Computed values

* Mg7Pb (P-6m2): WC volume per atom 23.1 Å^3/atom
* CoFe₂Mn (I4/mmm): MEAM (force field) Voigt–Reuss–Hill shear modulus 60.07 GPa, Young's modulus (Voigt–Reuss–Hill average) 162.4 GPa, elastic stiffness constant C11 214.6 GPa, elastic stiffness constant C12 166.4 GPa, elastic stiffness constant C13 159.2 GPa, elastic stiffness constant C33 254.9 GPa
* Ti2GaN (R-3m): DFT-r2SCAN compression modulus 167 GPa [measured: Ti2GaN (hexagonal, P63/mmc): bulk modulus = 189 GPa (fit to compression data up to about 50 GPa)]
* In₃Ni₄Sn₃ (P3m1): BEEF-vdW (remark: doubtful) average DOS within approximately ±0.2 eV of the Fermi level 0.430 states/eV per atom
* MgS₂Se₂Zn₃ (Fmm2): DFT-HSE06 calculated electronic band gap 2.94 eV
* NbNi₅ (C2/m): DFT-PBEsol formation energy per atom -0.21 eV per atom
* RbCuMnTe2 (I-4m2), -2.4% uniaxial strain along [001]: DFT-r2SCAN volume per atom 28.9 Å^3/atom
* AlAu₂GaO₄ (R-3m), keeping the Ag₂AlGaO₄ lattice: DFT-HSE06 calculated direct gap Eg,dir 2.617 eV, Voigt–Reuss–Hill shear modulus 71.77 GPa, Young's modulus (Voigt–Reuss–Hill average) 190.8 GPa, elastic stiffness constant C11 300.8 GPa, elastic stiffness constant C12 107.0 GPa, elastic stiffness constant C13 101.7 GPa
* anatase hafnium(IV) oxide: SCAN+rVV10 calculated electronic band gap 4.97 eV [measured: HfO2 (phase not stated): band gap = 5.8 eV]
* Nb2MoRu4Ag (P4/mmm), -3% biaxial strain in the (001) plane, other dimensions held: LDA (VWN) average DOS within approximately ±0.2 eV of the Fermi level 0.759 states/eV per atom
* GaS₅SrTa (C2/c): DFT-PBEsol lowest optical phonon frequency at Γ (imaginary shown as negative) -122.5 1/cm
* As₂S₂Sb₄Se (P1), ordered, space group P1: MS-B86bl (remark: doubtful: it includes the strain energy of another functional's geometry) relative energy E_rel (reference: C2/m ordering) -1.039 meV/atom
* Nb6AgPd3 (Amm2): vdW-DF2 (remark: doubtful: it includes the strain energy of another functional's geometry) formation energy per atom -0.08 eV per atom
* SnPbSi6C4Ge4 (Amm2): PET-OMAD-S (machine-learned potential) volume per atom 16.8 Å^3/atom
* NiO₆SeSr (P312): DFT-r2SCAN calculated direct gap Eg,dir 1.561 eV
* AuAg2 (Immm): DFT-HSE06 calculated electronic band gap 0.00 eV